First-principles data

Compound & Symmetry & Case & Functional & Result \\
\hline
ScAlO$_3$ perovskite & - & (001) facet, film thickness 9.8 Å & PBE & electron affinity 2.9 eV \\
Ge7Si & P3m1 & In substituting for Si, 1 in 4 & r2SCAN & lattice constant a 4.002 Å; lattice constant c 13.17 Å; mean distance from the doped site to its 4 nearest neighbours 2.564 Å; change in volume per atom 1.879 % \\
Sn3Si & P3m1 & - & PBE & density of states within about 0.2 eV of the Fermi level 0.084 states/eV per atom \\
ZrNb$_2$Mn$_8$Al & P3m1 & - & PBE & density 7.824 g/cm³; mean distance to the nearest neighbour 2.482 Å; lattice constant a 4.789 Å; lattice constant c 7.944 Å; mean distance from Zr to its 16 nearest neighbours 2.878 Å; mean distance from Nb to its 16 nearest neighbours 2.854 Å \\